crystal & space group & functional & remark & result \\
\hline
Zn(0001)/cubic ZnS(100) interface & - & r2SCAN+rVV10 with HSE06 band edges & this method failed a lab check: a barrier's change between two metals on one substrate & electron barrier 1.64 eV; hole barrier 1.77 eV \\
V3B2(100)/ZnF2(101) interface & - & r2SCAN+rVV10 with HSE06 band edges & this method failed a lab check: a barrier's change between two metals on one substrate & electron barrier 1.06 eV; hole barrier 5.09 eV \\
LiF(110) covered by Hf(0001) & - & r2SCAN+rVV10 & - & spacing 2.39 Å \\
PbTe(100) with a CaWO4(001) overlayer & - & r2SCAN+rVV10 & - & work of separation 0.293 J/m²; shortest distance across 2.93 Å; interface dipole -0.0850 eV \\
Pm-3m LaSn3(110) on Fm-3m KBr(100), fit 2 & - & r2SCAN+rVV10 with HSE06 band edges & this method failed a lab check: a barrier's change between two metals on one substrate & electron barrier 1.22 eV; hole barrier 4.29 eV \\
SnF4(001) with a Pt(100) overlayer & - & r2SCAN+rVV10 & - & shortest distance across 2.76 Å; interface dipole -1.29 eV \\
RuSb2(110) grown on CdZnTe2(100) [zincblende (110)] & - & r2SCAN+rVV10 with HSE06 band edges & - & valence offset (film less substrate) -0.000704 eV; conduction offset (film less substrate) -1.01 eV \\
ThMnGeO & #129 & r2SCAN & - & formation energy -1.94 eV per atom \\
SrCdAsF & #129 & HSE06 & or more & hole mass in HSE06, in the heaviest direction 50 mₑ \\
AlP(100) grown on CaO(100) & - & r2SCAN+rVV10 with HSE06 band edges & - & valence offset (film less substrate) 2.16 eV; conduction offset (film less substrate) -0.883 eV \\
P4/nmm PbClF(001) on P4/nmm BaHfN2(001) & - & r2SCAN+rVV10 with HSE06 band edges & - & valence offset (film less substrate) -4.09 eV; conduction offset (film less substrate) -1.94 eV \\
I4/mmm MoSi2(001) on P63mc AlN(10-10) & - & r2SCAN+rVV10 with HSE06 band edges & this method failed a lab check: a barrier's change between two metals on one substrate & electron barrier 2.34 eV; hole barrier 3.30 eV \\